With r2SCAN, we obtain for Al3ScB8 (P6/mmm) a formation energy of -0.27 eV per atom. With r2SCAN, we obtain for SnSbTe (P3m1) a formation energy of 0.01 eV per atom. With HSE06, we obtain for SnHg2Se4 (Pc) a formation energy of -0.35 eV per atom. Calculations on Bi5Sr (P4/mmm) with r2SCAN yield a formation energy of -0.25 eV per atom. With r2SCAN+rVV10, we obtain for PdCa4N3 (Amm2) a formation energy of -0.79 eV per atom. Calculations on ThTe2 (P4/nmm) with r2SCAN+D4 yield a formation energy of -1.31 eV per atom. Calculations on YAs2O4Cl (P2/c) with r2SCAN+D4 yield a formation energy of -2.17 eV per atom. Calculations on Hf2SiO6 (P312) with r2SCAN yield a formation energy of -3.33 eV per atom. Calculations on UHgO4 (Cmmm) with r2SCAN yield a formation energy of -2.29 eV per atom. Calculations on Ir2HgS4 (Fd-3m) with r2SCAN yield a formation energy of -0.47 eV per atom. Calculations on orthorhombic HCl with r2SCAN yield a formation energy of -0.58 eV per atom. With PBEsol, we obtain for GaHgMg2 (Fm-3m) a formation energy of -0.21 eV per atom.